Q: What does HSE06 give for the (110) facet of CuAg (P4/mmm) (t_film = 4.1 Å) (remark: doubtful)?
A: The work function is 4.4 eV.

Task: estimate the vdW-DF-cx result for the (111) surface of L12 ZrPt3 (Pm-3m) (9.2 Å film).
Answer: work function 4.9 eV

Task: estimate the PBEsol result for a slab model of the (10-10) surface of Zr3C2N (t_film ≈ 8 Å, surface ∥ parent {211}_cubic).
Answer: work function 4.0 eV

Q: What does HISS give for the (100) surface of Co2Ge (Pnma) (4.9 Å film) (remark: doubtful)?
A: The work function is 4.5 eV.

Q: What does vdW-DF-C09 give for the (110) surface of Rh4Co (I4/m) (8.3 Å film)?
A: The work function is 4.6 eV.

Q: What does rVV10 give for the (001) facet of CoIr (I4_1/amd) (t_film = 5.6 Å) (remark: doubtful)?
A: The work function is 5.5 eV.

Q: What does N12 give for the (100) facet of Ni2Pt (C2/m) (t_film = 3.9 Å)?
A: The work function is 4.5 eV.

Task: estimate the HSE06 result for the (010) surface of Nb5Ge (Cmmm) (6.8 Å film).
Answer: work function 5.1 eV

Q: What does PBEsol give for the (311) surface of L12 FePd3 (Pm-3m) (3.5 Å film)?
A: The work function is 4.7 eV.

Q: What does HSE06 give for the (110) facet of Al5Cu4Rh (P4/m) (t_film = 9.3 Å)?
A: The work function is 4.2 eV.

Task: estimate the PBEsol result for the (110) facet of Sn2Au3Pd2 (C2/m) (t_film = 9.8 Å).
Answer: work function 4.6 eV

Task: estimate the BEEF-vdW result for the (001) surface of Ta10W (C2/m) (6.2 Å film).
Answer: work function 4.0 eV

Task: estimate the PBEsol result for the (11-20) surface of Cr2HfVN4 (R3m) (6.0 Å film).
Answer: work function 3.9 eV

Q: What does r2SCAN give for the (101) facet of Zn2RuTi3 (P4/mmm) (t_film = 8.8 Å)?
A: The work function is 3.8 eV.

Task: estimate the HSE06 result for the (11-20) facet of AgCo (P3m1) (t_film = 6.7 Å) (remark: doubtful: the cells may be in different spin or electronic states, so their differences needn't come from the stated change).
Answer: work function 4.0 eV

Task: estimate the BEEF-vdW result for the (110) facet of Co2CrGe (Fm-3m) (t_film = 4.0 Å).
Answer: work function 4.7 eV

Q: What does HSE06 give for the (11-20) facet of PtRhLa2P2 (P-6m2) (t_film = 6.2 Å)?
A: The work function is 3.6 eV.

Q: What does r2SCAN+D3(BJ) give for a sheet of CuBi (Pmma) (1 layer)?
A: The work function is 3.9 eV.

Q: What does r2SCAN+SOC give for the (100) facet of Pt4Rh3Ru2 (C2/m) (t_film = 10.9 Å)?
A: The work function is 5.1 eV.

Task: estimate the LDA result for the (100) surface of Ba3Sr2Pd (Immm) (8.7 Å film).
Answer: work function 2.6 eV

Task: estimate the HSE12s result for the (11-20) surface of MnCu3Al6 (P3m1) (6.1 Å film).
Answer: work function 4.4 eV

Q: What does PBEsol give for the (11-20) facet of Ga2Pt2ScCa (P-3m1) (t_film = 8.7 Å)?
A: The work function is 3.9 eV.

Task: estimate the r2SCAN result for the (11-20) surface of Au2AgZn (R-3m) (7.2 Å film).
Answer: work function 4.6 eV

Task: estimate the r2SCAN+SOC result for the (11-20) facet of Zr2YN3 (P-3m1) (t_film = 9.8 Å).
Answer: work function 2.8 eV

Task: estimate the PBEsol result for the (110) facet of AlIr2Mo (P4/mmm) (t_film = 8.0 Å).
Answer: work function 4.9 eV

Task: estimate the HSEsol result for the (001) facet of IrGe4 (Ccce) (t_film = 8.5 Å).
Answer: work function 4.7 eV

Q: What does PBEsol give for the (110) facet of Cu2Au3 (I4/mmm) (t_film = 8.0 Å)?
A: The work function is 5.1 eV.

Task: estimate the WC result for the (100) facet of FeLaCN (P4/nmm) (t_film = 9.0 Å).
Answer: work function 3.1 eV

Task: estimate the PBEsol result for the (110) facet of CuPd2Hf (P4/mmm) (t_film = 4.7 Å) (remark: doubtful).
Answer: work function 4.3 eV

Task: estimate the HSE06 result for the (100) facet of ordered Sr0.7Ca0.3 (P-1) (t_film = 11.1 Å).
Answer: work function 2.5 eV

Task: estimate the LDA result for the (11-20) surface of AuAg3In (R3m) (7.4 Å film).
Answer: work function 4.5 eV

Task: estimate the r2SCAN+rVV10 result for the (001) surface of Pt2Ni (I41/amd) (17.1 Å film).
Answer: work function 5.5 eV